First-principles data

Within PBEsol, a neutral Ba interstitial in Ba2Al in I4/mmm (27-atom cell, Al-rich) is found to have a formation energy of 1.3 eV.

Within PET-OMAD-S (machine-learned potential), a neutral Sc vacancy (next to 1 In, 7 Pd and 6 Sc) in InPd$_{5}$Sc$_{6}$ in C2/m (pure-element reservoirs, 24-atom supercell) is found to have a formation energy of 1.8 eV.

Within PET-MAD-S 1.6 (machine-learned potential), a neutral Ca vacancy in Rh$_{2}$MgCaGe$_{2}$ in C2/m (pure-element reservoirs, 24-atom supercell) is found to have a formation energy of 3.6 eV.

Neutral Zr on the Zn site in Zn$_{3}$Ni$_{2}$Zr in P6/mmm (pure-element reservoirs, 36-atom supercell) was studied in MACE-MPA-0 (machine-learned potential) (remark: doubtful: the cell, or its vacuum, may be too small for this result), where its formation energy equals 0.0 eV.